Simulation summary

hydroxylated monoclinic HfO₂(1̄11) (2.3 terminal OH and 2.3 bridging OH per nm²) with adsorbed CF, coverage 0.76 per nm², reacted: split into CO (with O from the surface, on Hf) and F (on Hf), 1 C-F bond opened / RPBE-D3//r2SCAN+rVV10 (remark: not checked against measurements; other products may be lower) / reactive adsorption energy from the gas (negative if exothermic): -3.70 eV
HF adsorbate on bixbyite Y₂O₃(111) bearing 9.3 F per nm² from fluorination, coverage 0.52 per nm², reacted: split into F (on Y) and H (on O), 1 F-H bond opened / rev-vdW-DF2//r2SCAN+rVV10 (remark: not checked against measurements; one of several forms of this termination; other products may be lower) / reactive adsorption energy from the gas (negative if exothermic): -1.41 eV
HCOOH adsorbed on bare CoSi2(111), ending in a Si-Co-Si trilayer, coverage 0.91 per nm², reacted: split into OH (on Si) and CHO (on Co and Si), 1 C-O bond opened / r2SCAN+rVV10 (remark: not checked against measurements; other products may be lower) / reactive adsorption energy from the gas (negative if exothermic): -1.87 eV
tBuCOOH adsorbed on amorphous SiO2 with 2.1 OSiMe3 and 2.1 OH per nm², coverage 0.69 per nm², reacted: C6H13O2 (with CH3 from the surface, on Si) / RPBE-D3//r2SCAN+rVV10 (remark: not checked against measurements; one small patch, and a learned potential made the glass; the surface is metastable, as it has a lower form; other products may be lower) / reactive adsorption energy from the gas (negative if exothermic): -0.84 eV